DFT results

We ran HSE06 hybrid DFT on CsClF6 [R-3m, #166] and found that its calculated Eg is 4.64 eV.

When K2H6GeO6 [R-3, #148] is calculated with HSE06 hybrid DFT, the calculated Eg is 6.23 eV.

We ran HISS on Pt3Au6Zn2Hg [Cmm2, #35] and found that its calculated Eg is 0.00 eV.

When FrCs2I3F6 [C2/m, #12] is calculated with DFT (PBEsol), the calculated Eg is 2.51 eV.

When Rb2CuF5 [P4/mmm, #123] is calculated with DFT (PBEsol) (remark: not the ground state), the calculated Eg is 0.00 eV.

We ran r2SCAN+rVV10 on Sn3WSSe7 [Pm] and found that its calculated Eg is 0.00 eV.

When tetragonal PbTiO3 [P4mm, #99] is calculated with TPSSh, the calculated Eg is 2.61 eV.

When BaRuCdH6 [Cm, #8] is calculated with PBEsol+DMFT, the calculated Eg is 1.03 eV.

When Al3BP4 [P6_3mc, #186] is calculated with DFT (PBEsol), the calculated Eg is 0.89 eV.

When Ta2NbW5 [P-4m2, #115] is calculated with HSE06 hybrid DFT, the calculated Eg is 0.00 eV.

We ran r2SCAN+D4 on KNaCa2I2Br4 [Amm2, #38] and found that its calculated Eg is 4.15 eV.

We ran DFT (PBEsol) on K3Zn2F7 [I4/mmm] (+1.6% biaxial strain in the (100) plane) and found that its calculated Eg is 3.97 eV.

When Ti4Pt4SiGe3 [P-43m, #215] is calculated with r2SCAN meta-GGA, the calculated Eg is 1.09 eV.

When In2AlP2As [Cm, #8] (at a pressure of 1 GPa) is calculated with DD-RSH-CAM, the calculated Eg is 1.75 eV.

When PtCu [Pm-3m] is calculated with BEEF-vdW, the calculated Eg is 0.00 eV.

We ran PBEsol+D3 on Ba4Ge3O10 [I4/mmm, #139] (uniaxial [110] strain of +0.75%) and found that its calculated Eg is 0.33 eV.